With DFT (LDA), we obtain for tetragonal TiPt2Cu (110) (space group P4/mmm, no. 123) (11.4 Å film) a work function of 5.08 eV.

With DFT-r2SCAN, we obtain for tetragonal SrMgAg (100) (space group P4/nmm, no. 129) (9.1 Å film) a work function of 2.97 eV.

With DFT-PBEsol, we obtain for the (10-11) surface of Yb5Si3 (space group P63/mcm) (7.1 Å film) (remark: doubtful: the cells may differ in a second way, such as a distortion that only some of them made, so their differences needn't come from the stated change) a work function of 3.21 eV.

Calculations on the (110) surface of MgHfZrPd (space group P4mm) (9.2 Å film) with DFT-HSE06 yield a work function of 3.85 eV.

With optB86b-vdW, we obtain for cubic AgCuSn (110) (space group F-43m, no. 216) (6.4 Å film) (remark: doubtful) a work function of 4.55 eV.

With DFT-PBEsol, we obtain for the (100) surface of BaCu2GaS4 (space group I-42m) (6.3 Å film) a work function of 5.24 eV.

Calculations on tetragonal Nb2MoZn (110) (space group P4/mmm, no. 123) (4.6 Å film) with TASK yield a work function of 4.37 eV.

Calculations on rhombohedral Fe2PtNi (11-20) (space group R-3m, no. 166) (7.8 Å film) with HSE12s yield a work function of 4.37 eV.